Computed values

compound	space group	case	method	result	observed
CuSbF6	R-3	-	r2SCAN	E_form -2.2 eV atom⁻¹	-
Mo8O15	Pmm2	-	r2SCAN+U	E_form -1.9 eV atom⁻¹	-
Mo2MnB2	P4/mbm	(210) face	r2SCAN	E_surf 3.2 J m-2	-
Ti2VO4	P4_322	Vac_Ti⁰ center	r2SCAN+U	net moment change per monovacancy (ΔM_vac) 0.00 μ_B	-
Nb3B4	Immm	(017) face	r2SCAN	vacuum work function 4.0 eV	Nb3B4 (Immm): work function 3.88 eV (extrapolated to 0 K from linear high-temperature dependence)
Bi4CdO8	P-1	(10-1) face	r2SCAN	E_surf 0.1 J m-2	-
LaIrSi3	I4mm	(110) surface	RPBE	RPBE adsorption energy of CH3 0.20 eV	-
Ni16Si15CO48	P1	-	r2SCAN+U	cell volume per atom 11 Å3/atom	-
Nb3AsSe3	P6_3/m	V_Se⁰ center	r2SCAN	net moment change per monovacancy (ΔM_vac) 0.00 μ_B	-
Li5AlSi2O8	C2	-	HSE06	computed band gap 6.6 eV	-
KEuAsSe3	P2_1/c	(100) face	r2SCAN+rVV10	valence band maximum below the vacuum level 2.6 eV	-
Nd2Co3Al9	Cmcm	(111) face, no spin	r2SCAN	E_surf 1.7 J m-2	-
LaAuTl2	Cmcm	-	r2SCAN+rVV10	cell volume per atom 26 Å3/atom	-
AcPdSi	P63/mmc	(11-24) surface	r2SCAN	vacuum work function 3.3 eV	-
TiTaC2	P4/mmm	-	r2SCAN	K_0 305 GPa	-
BaSbBr	P2_1/m	-	r2SCAN+rVV10	density 5.55 g/cm3; energy relative to competing phases -33 meV per atom; crystal binding energy relative to isolated atoms 3.91 eV atom⁻¹; N(E_F) 0.01 per eV per atom	-
AgTiO(PO4)	Pna21	-	HSE06	computed band gap 4.2 eV	-
Sr3Ga3N5	P-1	-	r2SCAN+rVV10, without spin-orbit coupling, averaged at 300 K, over all directions	average hole effective mass 1.47 m₀	-
NdNiGa2	Cmmm	-	r2SCAN	modulus of elasticity in shear 55 GPa; Young's modulus of elasticity 140 GPa	-
Ni6InSi	P4/mmm	(113) face	r2SCAN	vacuum work function 4.6 eV	-
Hf4InC3	P6_3/mmc	-	r2SCAN	density 11.93 g/cm3; energy relative to competing phases 0 meV per atom; crystal binding energy relative to isolated atoms 7.31 eV atom⁻¹; N(E_F) 0.19 per eV per atom	-
V6CoGe	Pm-3	(100) face	r2SCAN	r2SCAN energy change on adsorption of H2O without dissociation -1.15 eV	-
Ag2CuPSe4	I-4	-	r2SCANh	computed min. direct gap 1.32 eV; density 5.58 g/cm3; energy relative to competing phases 9 meV per atom	-
BiS2	C2/m	carriers: holes	HSE06 with spin-orbit coupling where it matters, at 300 K	hole density-of-states effective mass (HSE06) 0.98 m₀	-